First-principles data

Formula	Space group	Theory	Electronic permittivity, as AMSET was given it
Lu2MoO6	C2/c	perturbation theory (r2SCAN)	4.6